compound  space group  method  refractive index at long wavelengths  electronic permittivity  refractive index at 589 nm  birefringence at long wavelengths  birefringence at 589 nm  Abbe number
barium hexafluorohafnate  R-3m  r2SCAN shifted to the HSE06 gap  1.52  2.32  1.53  0.025  0.026  93